First-principles data

| Formula | Space group | Case | Method | Remark | Result | experiment |
|---|---|---|---|---|---|---|
| ZrTiSn$_2$ | Pmn2$_1$ | As-on-Sn substitution (As$_\text{Sn}$) (10-fold site), substitution level 1/16 | DFT-r2SCAN | - | unit cell dimension a 4.248 Å; cell length b 7.204 Å; cell length c 5.594 Å; average distance from the dopant site to its 10 nearest neighbors 2.912 Å; change in cell volume per atom -0.978 % | - |
| C14 TaCo2 | P63/mmc | (10-10) surface, 12.2 Å film | EAM (force field) | - | E$_{surf}$ 2.35 J/m² | - |
| CoNiF$_4$ | Cmmm | (010) face, film thickness 13.3 Å | DFT-PBE | - | magnetic moment 0.83 μB per atom | - |
| Ga$_6$N$_3$AsP$_2$ | P31m | - | DFT-r2SCAN | - | density of states within about 0.4 eV of the Fermi energy 0.071 states/eV per atom | - |
| InAlO$_3$ | P6$_3$/mmc | (10-10) face, film thickness 5.6 Å | DFT-PBEsol | - | calculated band gap 1.58 eV | - |
| AlB$_3$Sb$_4$ | P-43m | - | DFT-PBE | - | formation energy from the elements 0.41 eV per atom | - |
| BN | P-6m2 | sheet, layer count 1 | SCAN | - | ionization potential 6.07 eV | - |
| MoAs | I41md | (110) surface, 8.2 Å film | DFT-PBEsol | - | E$_{surf}$ 1.78 J/m² | - |
| MnCoB2 | Pmc21 | - | DFT-r2SCAN | doubtful: it includes the strain energy of another functional's geometry | formation energy from the elements -0.32 eV per atom | - |
| CuPt-ordered InGaP$_2$ | R3m | (11-20) face, film thickness 6.0 Å | DFT-r2SCAN | - | calculated band gap 0.72 eV | bulk Ga0.5In0.5P (CuPt-ordered, R3m): band gap 1.85 eV (298 K, ordered alloy, smallest gap observed) |
| CdHgSTe | P3m1 | neutral Cd vacancy (V$_\text{Cd}$), biaxial ε$_∥$ = +0.8%, (0001) plane in the ordered lattice's basis, cell size 36 atoms | HSEsol | - | net μ$_{spin}$ per cell 0.000 μB; maximum atom-resolved spin moment 0.025 μB | - |
| HgZnSe2 | P3m1 | (11-20) surface, 6.2 Å film | DFT-PBEsol | - | EA 4.22 eV | - |
| Ag3O4 | P21/c | (010) surface, 13.8 Å film | r²SCAN+D3(BJ) | - | density of states within about 0.2 eV of the Fermi energy 0.548 states/eV per atom | - |
| Mn$_2$CoAl | F-43m | - | DFT-PBEsol | doubtful: the moment doesn't fit the electron count, so bands are partly filled on this k-mesh | calculated occupied-unoccupied gap 0.000 eV | - |
| Ni3Fe | I4/mmm | Cu substituting for Fe, 20% Cu | DFT-PBE | - | density of states within about 0.4 eV of the Fermi energy 0.985 states/eV per atom; spin polarization around the Fermi energy -58.09 %; net μ$_{spin}$ per cell 20.25 μB; maximum atom-resolved spin moment 2.829 μB | - |
| ZrTiNbN$_3$ | Imm2 | - | SevenNet-0 (machine-learned potential) | - | formation energy from the elements -1.48 eV per atom | - |